RPBE//rev-vdW-DF2 gives atomic Br adsorbed on Mo(110) (remark: the same calculation in rev-vdW-DF2 missed its lab check on binding energies) a harmonic ΔG$_{ads}$ at 200 °C, 10 Pa of -2.44 eV, a harmonic ΔG$_{ads}$ at 300 °C, 10 Pa of -2.23 eV and a harmonic ΔG$_{ads}$ at 400 °C, 10 Pa of -2.02 eV.